Calculated properties

an isolated Ar⁰–Te⁰ atom pair (b = 0 trajectory on the lowest electronic state found, as a function of relative translational energy) was studied in scalar-relativistic PBE0 (remark: not checked against measurements), where its minimum internuclear distance at a collision energy of 1000 eV equals 0.598 Å and its minimum internuclear distance at a collision energy of 3000 eV equals 0.4029 Å.

the gas-phase dissociative electron attachment e⁻ + SiMe(NCO) → SiMe⁻ + NCO was studied in r2SCAN-D4//ωB97X-D3(BJ) (remark: not checked against measurements), where its thermodynamic threshold energy at 0 K equals 3.69 eV.